DFT results

Q: What does rMS-RPBEl give for cubic Sr<sub>2</sub>ZrAlO<sub>6</sub> (#225)?
A: The ΔH<sub>f</sub> is -2.8 eV per atom.